Computed values

crystal, space group, system, method, change in total magnetization of the cell upon insertion of one He atom [Bohr magnetons]
cubic CaPdCu4, F-43m, point defect He_i, r2SCAN, 0.00
Na2SiO3, Cmc21, interstitial He, r2SCAN, 0.00
6H-Ba3InRu2O9, -, point defect He_i, r2SCAN, 0.00
hexagonal ZrPtGe, P-62m, point defect He_i, r2SCAN, 0.00